Simulation summary

[r2SCAN+U] TlCoF₃ (Pm3̄m): electron DOS mass m_de = 15 mₑ, effective conduction band density of states (300 K) = 1.4e+21 cm^-3, energy of the next same-spin conduction band above the lowest conduction band = 0.05 eV, effective hole mass = 8.1 mₑ, density of states effective mass of holes = 15 mₑ, effective density of states at the valence band edge at 300 K = 1.4e+21 cm^-3
[r²SCAN] Nd₂(HPO₃)₃·H₂O (P2₁/c): electron DOS mass m_de = 8.5 mₑ, effective conduction band density of states (300 K) = 6.3e+20 cm^-3, energy distance from the lowest conduction band to the next = 0.00 eV, effective hole mass = 25 mₑ, density of states effective mass of holes = 16 mₑ, effective density of states at the valence band edge at 300 K = 1.6e+21 cm^-3
[r2SCAN+U] ZnFeTi(PO4)3 (R3c): electron DOS mass m_de = 15 mₑ, effective conduction band density of states (300 K) = 1.5e+21 cm^-3, energy of the next same-spin conduction band above the lowest conduction band = 0.06 eV, effective hole mass = 3.0 mₑ, density of states effective mass of holes = 3.3 mₑ, effective density of states at the valence band edge at 300 K = 1.5e+20 cm^-3
[r2SCAN+rVV10] Rb₂AuBi (Cmcm): electron DOS mass m_de = 0.25 mₑ, effective conduction band density of states (300 K) = 3.2e+18 cm^-3, energy distance from the lowest conduction band to the next = 0.12 eV, effective hole mass = 2.0 mₑ, density of states effective mass of holes = 3.3 mₑ, effective density of states at the valence band edge at 300 K = 1.5e+20 cm^-3
[r²SCAN] GdCuO₃ (Pnma): electron DOS mass m_de = 2.7 mₑ, effective conduction band density of states (300 K) = 1.1e+20 cm^-3, energy of the next same-spin conduction band above the lowest conduction band = 0.20 eV, effective hole mass = 3.2 mₑ, density of states effective mass of holes = 5.1 mₑ, effective density of states at the valence band edge at 300 K = 2.9e+20 cm^-3
[r2SCAN+U+rVV10] Cr₃SBr₄Cl₃ (P3m1): electron DOS mass m_de = 4.2 mₑ, effective conduction band density of states (300 K) = 2.2e+20 cm^-3, energy of the next same-spin conduction band above the lowest conduction band = 0.00 eV, energy of the opposite-spin conduction band minimum above the CBM = 1.06 eV, effective hole mass = 6.8 mₑ, density of states effective mass of holes = 5.1 mₑ
[r2SCAN+rVV10] CsTm₅Te₈ (C2/m): electron DOS mass m_de = 0.64 mₑ, effective conduction band density of states (300 K) = 1.3e+19 cm^-3, energy distance from the lowest conduction band to the next = 0.37 eV, effective hole mass = 0.51 mₑ, density of states effective mass of holes = 0.75 mₑ, effective density of states at the valence band edge at 300 K = 1.6e+19 cm^-3
[r2SCAN+U] Al₂CrF₉ (P3̄m1): electron DOS mass m_de = 5.9 mₑ, effective conduction band density of states (300 K) = 3.6e+20 cm^-3, energy of the next same-spin conduction band above the lowest conduction band = 0.07 eV, effective hole mass = 10 mₑ, density of states effective mass of holes = 15 mₑ, effective density of states at the valence band edge at 300 K = 1.5e+21 cm^-3
[r2SCAN+rVV10] C₁₅H₁₄ClN₅O₄ (C2/c): electron DOS mass m_de = 6.7 mₑ, effective conduction band density of states (300 K) = 4.3e+20 cm^-3, energy distance from the lowest conduction band to the next = 0.10 eV, effective hole mass = 23 mₑ, density of states effective mass of holes = 14 mₑ, effective density of states at the valence band edge at 300 K = 1.3e+21 cm^-3
[r2SCAN+rVV10] KBa₂USe₅ (Immm): electron DOS mass m_de = 8.3 mₑ, effective conduction band density of states (300 K) = 6e+20 cm^-3, energy of the next same-spin conduction band above the lowest conduction band = 0.00 eV, effective hole mass = 1.1 mₑ, density of states effective mass of holes = 2.6 mₑ, effective density of states at the valence band edge at 300 K = 1.1e+20 cm^-3
[r2SCAN+rVV10] (H5O2)2(SeO4) (P-421c): electron DOS mass m_de = 0.66 mₑ, effective conduction band density of states (300 K) = 1.4e+19 cm^-3, energy distance from the lowest conduction band to the next = 1.14 eV, effective hole mass = 28 mₑ, density of states effective mass of holes = 35 mₑ, effective density of states at the valence band edge at 300 K = 5.3e+21 cm^-3
[r2SCAN+rVV10] C₈H₅BF₃IO₄ (P1̄): electron DOS mass m_de = 12 mₑ, effective conduction band density of states (300 K) = 1.1e+21 cm^-3, energy distance from the lowest conduction band to the next = 0.29 eV, effective hole mass = 4.3 mₑ, density of states effective mass of holes = 4.2 mₑ, effective density of states at the valence band edge at 300 K = 2.1e+20 cm^-3
[r²SCAN] RbLi₂(BH₄)₃ (P6₂22): electron DOS mass m_de = 0.54 mₑ, effective conduction band density of states (300 K) = 9.9e+18 cm^-3, energy distance from the lowest conduction band to the next = 0.42 eV, effective hole mass = 2.1 mₑ, density of states effective mass of holes = 2.4 mₑ, effective density of states at the valence band edge at 300 K = 9.3e+19 cm^-3
[r2SCAN+U] V₂O₃F₃ (P1): electron DOS mass m_de = 5.1 mₑ, effective conduction band density of states (300 K) = 2.9e+20 cm^-3, energy of the next same-spin conduction band above the lowest conduction band = 0.23 eV, density of states effective mass of holes = 18 mₑ, effective density of states at the valence band edge at 300 K = 1.9e+21 cm^-3, spacing between the uppermost valence band and the next one of like spin = 0.11 eV
[r²SCAN] K₂Nd(NO₃)₅·2H₂O (Fdd2): electron DOS mass m_de = 16 mₑ, effective conduction band density of states (300 K) = 1.6e+21 cm^-3, energy distance from the lowest conduction band to the next = 0.00 eV, effective hole mass = 37 mₑ, density of states effective mass of holes = 15 mₑ, effective density of states at the valence band edge at 300 K = 1.5e+21 cm^-3
[r2SCAN+rVV10] FrZnCmSe₃ (Cmcm): electron DOS mass m_de = 0.42 mₑ, effective conduction band density of states (300 K) = 6.8e+18 cm^-3, energy of the next same-spin conduction band above the lowest conduction band = 0.08 eV, effective hole mass = 0.94 mₑ, density of states effective mass of holes = 1.8 mₑ, effective density of states at the valence band edge at 300 K = 6.3e+19 cm^-3